Simulation summary

germanium nitride (Ge<sub>3</sub>N<sub>4</sub>) (P31c), +1% uniaxial strain along [0001] | PBE | mean transverse strain -0.229 %
In<sub>5</sub>AlP<sub>6</sub> (P-4m2), +1.2% uniaxial strain along [001] | PBE | mean transverse strain -0.416 %
In4GaSb5 (R3m), +1% uniaxial strain along [11-20] | PBE | mean transverse strain -0.264 %
Ti5Al2C3 (R-3m), -1% uniaxial strain along [1-100] | PBEsol | mean transverse strain 0.194 %
SRO (SrRuO<sub>3</sub>) (I4/mcm), +1% uniaxial strain along [110] | PBE | mean transverse strain -0.246 %
Fe<sub>4</sub>Co<sub>3</sub>Ni (P4/mmm), +1.5% uniaxial strain along [110] | PBE | mean transverse strain -0.638 %
TaMoSe<sub>3</sub>Te (P3m1), -1% uniaxial strain along [1-100] | rev-vdW-DF2 | mean transverse strain 0.222 %
InGa4Sb5 (R3m), -1.5% uniaxial strain along [0001] | PBEsol | mean transverse strain 0.403 %
ordered Mg<sub>0.5</sub>Cd<sub>0.5</sub>Te (P4/mmm), -1.5% uniaxial strain along [001] | LDA | mean transverse strain 0.381 %
Hg2SSe (P3m1), +0.5% uniaxial strain along [0001] | PBE | mean transverse strain -0.149 %
Cs<sub>2</sub>SrV<sub>4</sub>O<sub>12</sub> (P4/mmm), +3% uniaxial strain along [001] | r2SCAN | mean transverse strain -0.712 %
MnSnSe<sub>3</sub> (R3), -2% uniaxial strain along [0001] | PBE | mean transverse strain 0.388 %
γ-copper(I) bromide (F-43m), +2% uniaxial strain along [111] | PBEsol (remark: doubtful) | mean transverse strain -0.558 %
Pb<sub>3</sub>SnTi<sub>2</sub>O<sub>9</sub> (Cm), -1% uniaxial strain along [010] | LDA (remark: doubtful: the cell may not be fully relaxed) | mean transverse strain 0.280 %
GaAl<sub>2</sub>Sb<sub>3</sub> (P3m1), -1.2% uniaxial strain along [0001] | PBE | mean transverse strain 0.239 %
Ba<sub>2</sub>ZrTiO<sub>6</sub> (P4/mmm), -2% uniaxial strain along [110] | LDA | mean transverse strain 0.522 %
zirconium trichloride (ZrCl<sub>3</sub>) (P6<sub>3</sub>/mcm), +1.5% uniaxial strain along [1-100] | PBE+D3(BJ) | mean transverse strain -0.196 %
In<sub>5</sub>Al<sub>2</sub>P<sub>2</sub>As<sub>5</sub> (R3m), -1% uniaxial strain along [0001] | PBEsol | mean transverse strain 0.234 %
ordered Hf<sub>0.5</sub>Zr<sub>0.5</sub>O<sub>2</sub> (I4<sub>1</sub>/a), +1% uniaxial strain along [001] | r2SCAN | mean transverse strain -0.102 %
MnFe<sub>2</sub>Ni<sub>9</sub> (P-3m1), -0.75% uniaxial strain along [1-100] | PBEsol | mean transverse strain 0.209 %
IrCoAl2 (P4/mmm), +3.6% uniaxial strain along [001] | PBEsol | mean transverse strain -1.094 %
ScGaAlN<sub>3</sub> (I4mm), -3% uniaxial strain along [110] | PBE | mean transverse strain 0.929 %
HfV<sub>4</sub>C<sub>3</sub> (P6<sub>3</sub>/mmc), +1% uniaxial strain along [0001] | r2SCAN | mean transverse strain -0.198 %
Al<sub>3</sub>P<sub>2</sub>As (P3m1), -1.5% uniaxial strain along [1-100] | PBE | mean transverse strain 0.370 %
InGa<sub>3</sub>Se<sub>2</sub>S<sub>2</sub> (P3m1), +3% uniaxial strain along [1-100] | PBE+D3(BJ) | mean transverse strain -0.684 %
Ir<sub>11</sub>Ni (P-6m2), +1.2% uniaxial strain along [1-100] | PBE | mean transverse strain -0.305 %
GaAlO<sub>3</sub> (R3c), +0.5% uniaxial strain along [1-100] | PBEsol | mean transverse strain -0.137 %
La<sub>2</sub>MnFeO<sub>6</sub> (R-3), +2% uniaxial strain along [0001] | PBEsol (remark: not the ground state) | mean transverse strain -0.526 %
MgZn<sub>3</sub>S<sub>2</sub>Se<sub>2</sub> (P3m1), +1% uniaxial strain along [1-100] | PBEsol | mean transverse strain -0.303 %
Sc<sub>3</sub>BiO<sub>6</sub> (R3), +1.5% uniaxial strain along [0001] | PBEsol | mean transverse strain -0.362 %
CoPdSi<sub>4</sub> (R-3m), -2% uniaxial strain along [0001] | r2SCAN | mean transverse strain 0.786 %
copper(II) sulfide (CuS) (P4<sub>2</sub>/mmc), +1% uniaxial strain along [110] | PBE | mean transverse strain -0.471 %